| formula | case | method | remark | result |
|---|---|---|---|---|
| amorphous In-Ga oxide (In:Ga = 1:2) | O atom (bonded to 1 In and 2 Ga; 2.89 Å from the defect) at an O vacancy holding one H (charge -1; as H on metal; the missing O was bonded to 2 In and 2 Ga; nearest metals Ga at 1.9 Å, Ga at 2.4 Å, In at 2.5 Å, In at 2.6 Å and In at 2.7 Å) | DFT (r2SCAN) | not checked against measurements; a learned potential made the glass; metals trap two of the electrons, and in HSE06 such forms are almost never as stable as charge +1; without the cell's charged background, about 0.2 eV higher per unit of positive charge; with the core hole its sign may differ | initial-state O 1s core-level shift (CLS) from the mean O binding energy in the defect-free film 0.51 eV; O 1s binding energy shift without final-state effects, relative to the same atom in the absence of the defect 0.00 eV |
| InGaZnO4 (amorphous, low density, 5.24 g/cm³) | In atom (neighbours O at 2.10, 2.14, 2.16, 2.21, 2.32 and 2.33 Å; nearest metal In at 3.09 Å; 4.49 Å from the defect) at an O vacancy holding two H (charge +1; as two H on metals; the missing O was bonded to 2 In and 2 Zn; nearest metals In at 2.0 Å, In at 2.2 Å, Zn at 2.2 Å, Zn at 2.3 Å and Ga at 3.4 Å) | LAK on r2SCAN geometries | a learned potential made the glass; this form is never the stable one in HSE06 | site-projected s spin magnetisation (PAW sphere) -0.001 electrons; l = 1 projected spin population in the atom's PAW augmentation sphere 0.001 electrons; l = 2 spin population in the atom's PAW augmentation sphere 0.004 electrons |
| (101) surface of α-cristobalite SiO2 with 4.9 Q³ silanols/nm² | band of the Si-O stretch of O bonded to Hf and Si (mixed with the Hf-O stretch of O bonded to Hf and Si; one mode per cell) at the reacting site before the step Hf-O-H* + SiCl4 → Hf-O-SiCl3* + HCl (earlier: HfCl4 binds at O-H and loses Cl as HCl, then H2O replaces the grafted group's Cl with OH, releasing HCl (three times)), lateral cell size 1.6 nm² | DFT (PBEsol) | - | average length of the bonds undergoing the stretching vibration 1.619 Å |
| amorphous WO3 with 4.1 OH/nm² (model of the native oxide on W) | reaction [C4H12NSi]H* + Ru(EtCp)2 → [C4H12NSi]Ru(EtCp)* + EtCpH (Ru(EtCp)2 = bis(ethylcyclopentadienyl)ruthenium) at a full inhibitor layer of bis(dimethylamino)dimethylsilane (bound by SiMe2(NMe2)2 + 2 H* → SiC4H13N* + C2H7N; 2.0 per nm²), less one molecule per cell,, supercell area 1.46 nm², p_gas = 10 Pa | transition-state theory on optB88-vdW//r2SCAN+rVV10 | not checked against measurements; a structure isn't fully relaxed; one patch of a glass that a learned potential made; with estimated vibrations | log10 of net reaction events per site per second at 150 °C, disregarding competing reactions -27.9; log10 of net reaction events per site per second at 250 °C, disregarding competing reactions -21.8; log10 of net reaction events per site per second at 350 °C, disregarding competing reactions -18.5 |
| H-terminated Si(110) (apart from the reaction site) | band of the Si-H stretch of SiH bonded to three Si (2 modes per cell) at the reacting site before the step SiH2Cl2(g) → SiHCl2* + H* (at two bonded surface atoms (bare Si and bare Si)), lateral cell size 1.3 nm² | DFT (PBEsol) | not checked against measurements; rough, from few k-points | integrated IR absorption intensity per cell, summed over both in-plane polarisations 120 km/mol |
| aniline adsorbed on fluorinated α-Al2O3(0001), with 15.3 bridging F per nm² | molecularly adsorbed at 0.73 per nm² | RPBE-D3//r2SCAN+rVV10 | not checked against measurements | E_slab+ads − E_slab − E_ads,free -0.44 eV |
| gas-phase reaction BiPh3 + HF → BiPh2F + C6H6 | - | ωB97M(2)//PBE0-D3(BJ) | not checked against measurements; the barrier from the reactants' complex may be much higher | single-step enthalpy of the transition state relative to separated reactants at 298 K 75.9 kJ mol⁻¹ |
| aqueous-phase [VF3(H2O)3] | triplet state, octahedral geometry | B3LYP-D4/C-PCM with no outer waters | - | O–H distance for the bond involving the most positive hydrogen atom 0.972 Å; zero-point energy (ZPE) 207.8 kJ mol⁻¹; coordination number of vanadium 6 |